Simulation summary

In6Al2P5Sb3 in Pm, Ga substituting for In (site 5 of 6), 1 in 12 | r2SCAN | substitution energy E_sub 0.19 eV
Al7 Ge1 Ti4 in C2, No. 5, well-separated dopants | HSE06 (remark: doubtful: it includes the strain energy of another functional's geometry) | pair association energy (negative favors association) 0.094 eV